Crystal, Symmetry, Case, Method, Result
BaZn2Si2, I4/mmm, -, DFT-r2SCAN, "ρ_ph(300 K) along the best-conducting direction (r2SCAN) 20.50 μΩ·cm; maximum-to-minimum directional resistivity ratio from the r²SCAN functional 1.59; phonon-limited resistivity at 77 K from the Ziman formula (r2SCAN) 3.37 μΩ·cm; temperature coefficient of resistivity (TCR) due to electron-phonon scattering at 300 K, calculated with r2SCAN 0.372 % per K; Drude momentum relaxation time at T = 300 K calculated with r²SCAN 13.8 fs; plasma energy ħω_p (r2SCAN) 3.90 eV"
orthorhombic rubidium cyanate, Pnma, -, DFT-r2SCAN, frequency of the highest optical mode at q = 0 neglecting LO–TO splitting 2286 cm^-1; position of the strongest Raman peak 113 cm^-1; dS/dΩ of the strongest Raman line with ω > 50 cm⁻¹ 67.3 10⁻⁹ per cm and steradian; total Raman dS/dΩ (non-LO modes with ω > 50 cm⁻¹) 299.6 10⁻⁹ per cm and steradian; Raman peak area ratio A_strongest/A_total for non-LO modes above 50 cm⁻¹ 22 %
trigonal Tl3IF2, P-3m1, -, DFT-r2SCAN, cell volume per atom 27.1 Å3/atom
KMg4BiAs2, P4/mmm, -, DFT-r2SCAN, high-frequency dielectric constant ε_∞ 7.38; min. optical phonon freq. 21 cm^-1; highest zone-centre phonon wavenumber with the longitudinal-optical (LO) correction 301 cm^-1; frequency ω for in-phase motion of potassium and its periodic copies 59 cm^-1
hexagonal barium dibromide, -, -, "at 0 K, r2SCAN+rVV10", maximum clamped Pockels coefficient r^S 0.41 pm/V; clamped Pockels figure of merit n³r maximised over direction 2.7 pm/V; maximum clamped EO figure of merit n³r/ε_r (ε_r in the field direction) 0.29 pm/V
trigonal Sc2Hf3Ti7N12, P-3m1, -, DFT-r2SCAN, formation energy ΔE_cp relative to the most competing phases 46 meV/atom; cohesive energy per atom 6.84 eV atom⁻¹; DOS(E_F) 0.37 per eV per atom
Pb2In2IBr5, P1, -, DFT-r2SCAN, cell volume per atom 39.6 Å3/atom
monoclinic BaTh2C6, C2/m, -, DFT-r2SCAN, smallest principal plasma frequency ħω_p 3.51 eV; α_sol (flat surface) 41 %; plasmonic quality factor −ε_1/ε_2 at 633 nm 1.32; R at 633 nm 68 %; luminous transmittance in daylight (10 nm film) 69 %
Tl2Cu2TiS4, P42/mcm, -, DFT-r2SCAN, calculated energy gap 1.20 eV
orthorhombic zinc indium selenide, Amm2, -, DFT-r2SCAN, electron effective mass in the lightest direction 0.12 mₑ; m*_e along the heaviest axis 0.16 mₑ; electron DOS mass 0.13 mₑ; energy separation to the next conduction band at the CBM 0.80 eV; smallest splitting between the lowest and next conduction bands near the conduction band minimum 0.73 eV; hole effective mass in the lightest direction 0.26 mₑ
Rb2PbGeBr6, Pc, -, DFT-r2SCAN, cell volume per atom 36.4 Å3/atom
cubic CaTe2, Pa-3, -, r2SCAN+rVV10, magnetization M 0.00 μB per atom
rhombohedral Li4ZnP2, R3m, -, DFT-PBEsol, fraction of the positive thermal expansion canceled by negative-Grüneisen modes at 300 K (PBEsol) 0.0 %; PBEsol product Bα_L² of the 0 K bulk modulus and the squared mean linear expansivity at 300 K 36.6 J/(m³ K²)
tetragonal BaCu2As2, I4/mmm, "wavelength: 633, thickness: 10", DFT-r2SCAN, a* − b* -16
trigonal copper barium tin sulfide, P3_121, -, DFT-r2SCAN, maximum eigenvalue of the hole effective-mass tensor 3.41 mₑ; vertical energy spacing from the valence band edge to the next band below 0.04 eV; smallest splitting between the lowest and next conduction bands near the conduction band minimum 0.74 eV; smallest separation ΔE_min to the next band for near-edge hole states 0.00 eV; abs(E_c↑ − E_c↓) 0.00 eV; abs(E_v↑ − E_v↓) 0.00 eV
monoclinic La3Ac3B2N7, Cm, -, r2SCAN+rVV10, E_f -1.50 eV atom⁻¹